HSE06 on r2SCAN geometries predicts that a Ga atom (bonded to 4 O; 3.34 Å from the defect) at an O vacancy (charge +2; the missing O was bonded to 1 In and 2 Ga; nearest metals Ga at 2.2 Å, In at 2.3 Å, Ga at 2.7 Å, Ga at 2.9 Å and Ga at 3.3 Å) in a-InGaO (In:Ga = 1:5) (remark: such values missed their lab check; a learned potential made the glass) has a quadrupole coupling C_Q of ⁷¹Ga of 11.3 MHz.
LAK on r2SCAN geometries gives a Ga atom (bonded to 4 O at 1.83 to 1.87 Å) (the 2nd highest in coupling of 3 such) in a-GaZnO (Ga:Zn = 2:1) (defect-free quenched configuration #6) (remark: such values missed their lab check; a learned potential made the glass) a quadrupole coupling C_Q of ⁷¹Ga of -11.3 MHz.
LAK on r2SCAN geometries predicts that a Ga atom (bonded to 4 O; 3.80 Å from the defect) at an O vacancy holding two H (charge +2; as one H on metal and a hydroxyl; the missing O was bonded to 2 Ga and 1 Zn; nearest metals Ga at 1.8 Å, Ga at 2.1 Å, Zn at 2.5 Å, Ga at 2.9 Å and Ga at 3.1 Å) in a-GaZnO (Ga:Zn = 5:1) (remark: such values missed their lab check; a learned potential made the glass) has a quadrupole coupling C_Q of ⁷¹Ga of -8.0 MHz.
LAK on r2SCAN geometries gives a Ga atom (bonded to 4 O at 1.82 to 1.89 Å) (the lower in coupling of 2 such) in non-crystalline In–Ga–Zn oxide with [In]:[Ga]:[Zn] = 1:3:2 (defect-free quenched configuration #8) (remark: such values missed their lab check; a learned potential made the glass; the sign means little, as η is near 1) a quadrupole coupling C_Q of ⁷¹Ga of -21.5 MHz.
HSE06 on r2SCAN geometries gives a Ga atom (bonded to 4 O; 2.04 Å from the defect) at an O vacancy (charge +2; the missing O was bonded to 1 In, 1 Ga and 2 Zn; nearest metals Zn at 1.9 Å, Ga at 2.0 Å, Zn at 2.4 Å, In at 2.5 Å and Ga at 3.2 Å) in amorphous InGaZnO4 (a-InGaZnO4) (remark: such values missed their lab check; a learned potential made the glass) a quadrupole coupling C_Q of ⁷¹Ga of 31.8 MHz.
LAK on r2SCAN geometries predicts that a Ga atom (bonded to 4 O; to 5 O without the defect; 2.40 Å from the defect) at an O vacancy (charge +2; the missing O was bonded to 1 In and 2 Ga; nearest metals In at 2.2 Å, Ga at 2.4 Å, Ga at 3.2 Å, In at 3.7 Å and Ga at 3.8 Å) in non-crystalline In–Ga–Zn oxide with [In]:[Ga]:[Zn] = 3:2:1 (remark: such values missed their lab check; a learned potential made the glass) has a quadrupole coupling C_Q of ⁷¹Ga of 22.4 MHz.
LAK on r2SCAN geometries gives a Ga atom (with a share of the trapped electrons; neighbours O at 1.86, 1.90 and 1.92 Å; nearest metal Ga at 2.55 Å; 1.46 Å from the defect) at an O vacancy (charge 0; the missing O was bonded to 2 Ga and 1 Zn; nearest metals Ga at 1.5 Å, Ga at 1.5 Å, Zn at 2.1 Å, Zn at 3.0 Å and Zn at 3.4 Å) in a-GaZnO (Ga:Zn = 1:5) (remark: such values missed their lab check; a learned potential made the glass; the sign means little, as η is near 1) a quadrupole coupling C_Q of ⁷¹Ga of -17.7 MHz and a field-gradient asymmetry η of 0.93.
LAK on r2SCAN geometries gives a Ga atom (bonded to 4 O; 3.65 Å from the defect) at an O vacancy (charge 0; the missing O was bonded to 3 Ga and 1 Zn; nearest metals Ga at 1.4 Å, Ga at 1.8 Å, Ga at 2.4 Å, Zn at 2.5 Å and Ga at 3.7 Å) in non-crystalline In–Ga–Zn oxide with [In]:[Ga]:[Zn] = 1:4:1 (remark: such values missed their lab check; a learned potential made the glass; the sign means little, as η is near 1) a quadrupole coupling C_Q of ⁷¹Ga of 10.5 MHz.
DFT (r2SCAN) predicts that a Ga atom (bonded to 5 O; 2.39 Å from the defect) at an O vacancy holding two H (charge +2; as one H on metal and a hydroxyl; the missing O was bonded to 2 In and 1 Ga; nearest metals Ga at 1.9 Å, In at 2.7 Å, Ga at 3.0 Å, Ga at 3.2 Å and In at 3.4 Å) in a-InGaO (In:Ga = 1:2) (remark: such values missed their lab check; a learned potential made the glass) has a quadrupole coupling C_Q of ⁷¹Ga of 20.5 MHz and a field-gradient asymmetry η of 0.45.
HSE06 on r2SCAN geometries gives a Ga atom (bonded to 4 O; 3.27 Å from the defect) at an O vacancy holding one H (charge -1; as H on metal; the missing O was bonded to 3 Ga; nearest metals Ga at 1.7 Å, Ga at 1.9 Å, Ga at 2.1 Å, Ga at 3.1 Å and Ga at 3.3 Å) in amorphous Ga2O3 (a-Ga2O3) (remark: such values missed their lab check; a learned potential made the glass; metals trap two of the electrons; includes a lasting rearrangement of the glass; the sign means little, as η is near 1) a quadrupole coupling C_Q of ⁷¹Ga of 17.0 MHz.
HSE06 on r2SCAN geometries predicts that a Ga atom (bonded to 4 O; 3.55 Å from the defect) at an O vacancy with one H 4.4 Å away (charge -1; as H on metal; the missing O was bonded to 3 In; the metals nearest to the vacant site are In at 1.5 Å, In at 2.2 Å, Ga at 2.5 Å, In at 2.7 Å and In at 3.5 Å) in amorphous In-Ga-Zn oxide (In:Ga:Zn = 3:1:2) (remark: such values missed their lab check; a learned potential made the glass; it may ionize in a larger cell; metals trap two of the electrons, and in HSE06 such forms are almost never as stable as charge +1; includes a lasting rearrangement of the glass) has a quadrupole coupling C_Q of ⁷¹Ga of -11.1 MHz.
LAK on r2SCAN geometries predicts that a Ga atom (bonded to 5 O at 1.85 to 2.29 Å) in a-InGaO (In:Ga = 2:1) (defect-free quenched configuration #4) (remark: such values missed their lab check; a learned potential made the glass) has a quadrupole coupling C_Q of ⁷¹Ga of 19.9 MHz.
LAK on r2SCAN geometries predicts that a Ga atom (bonded to 4 O; 3.65 Å from the defect) at an O vacancy holding one H (charge +1; as H on metal; the missing O was bonded to 2 Ga and 1 Zn; nearest metals Ga at 1.8 Å, Zn at 2.0 Å, Ga at 2.8 Å, Ga at 3.5 Å and Ga at 3.6 Å) in a-GaZnO (Ga:Zn = 1:1) (remark: such values missed their lab check; a learned potential made the glass) has a quadrupole coupling C_Q of ⁷¹Ga of -16.3 MHz.
DFT (r2SCAN) predicts that a Ga atom (bonded to 4 O; 3.12 Å from the defect) at an O vacancy (charge +2; the missing O was bonded to 1 Ga and 3 Zn; nearest metals Zn at 2.1 Å, Zn at 2.3 Å, Zn at 2.5 Å, Ga at 3.1 Å and Zn at 3.3 Å) in a-GaZnO (Ga:Zn = 1:2) (remark: such values missed their lab check; a learned potential made the glass; includes a lasting rearrangement of the glass) has a quadrupole coupling C_Q of ⁷¹Ga of 36.7 MHz and a field-gradient asymmetry η of 0.49.
LAK on r2SCAN geometries predicts that a Ga atom (bonded to 4 O at 1.80 to 1.92 Å) in non-crystalline In–Ga–Zn oxide with [In]:[Ga]:[Zn] = 3:1:1 (defect-free quenched configuration #7) (remark: such values missed their lab check; a learned potential made the glass) has a quadrupole coupling C_Q of ⁷¹Ga of 24.4 MHz.
HSE06 on r2SCAN geometries gives a Ga atom (bonded to 5 O; 3.85 Å from the defect) at interstitial H (charge -1; as H on metal; nearest metals In at 1.8 Å, In at 1.9 Å, Zn at 2.7 Å, Zn at 3.0 Å and In at 3.2 Å) in non-crystalline In–Ga–Zn oxide with [In]:[Ga]:[Zn] = 2:1:1 (remark: such values missed their lab check; a learned potential made the glass; usually not the lowest form at this charge) a quadrupole coupling C_Q of ⁷¹Ga of 14.8 MHz.
HSE06 on r2SCAN geometries predicts that a Ga atom (bonded to 4 O; 3.18 Å from the defect) at an O vacancy with two H 2.2 and 4.7 Å away (charge +2; as one H on metal and a hydroxyl; the missing O was bonded to 2 In, 1 Ga and 1 Zn; the metals nearest to the vacant site are Zn at 2.0 Å, Ga at 2.1 Å, In at 2.5 Å, In at 2.9 Å and Ga at 3.2 Å) in non-crystalline In–Ga–Zn oxide with [In]:[Ga]:[Zn] = 1:2:1 (remark: such values missed their lab check; a learned potential made the glass) has a quadrupole coupling C_Q of ⁷¹Ga of 15.1 MHz.
r2SCAN with semicore states gives a Ga atom (bonded to 4 O at 1.81 to 1.87 Å) in non-crystalline In–Ga–Zn oxide with [In]:[Ga]:[Zn] = 2:3:1 (defect-free quenched configuration #8) (remark: such values missed their lab check; a learned potential made the glass) a quadrupole coupling C_Q of ⁷¹Ga of -11.8 MHz.
DFT (r2SCAN) gives a Ga atom (bonded to 5 O; to 4 O without the defect; 2.28 Å from the defect) at an O vacancy (charge +2; the missing O was bonded to 1 In and 2 Ga; nearest metals Ga at 1.8 Å, Ga at 2.3 Å, In at 2.5 Å, In at 3.1 Å and In at 3.4 Å) in amorphous In-Ga oxide (In:Ga = 1:1) (remark: such values missed their lab check; a learned potential made the glass) a quadrupole coupling C_Q of ⁷¹Ga of -19.2 MHz and a field-gradient asymmetry η of 0.67.
LAK on r2SCAN geometries predicts that a Ga atom (bonded to 4 O at 1.81 to 1.89 Å) in a-InGaO (In:Ga = 3:1) (defect-free quenched configuration #8) (remark: such values missed their lab check; a learned potential made the glass) has a quadrupole coupling C_Q of ⁷¹Ga of -17.7 MHz.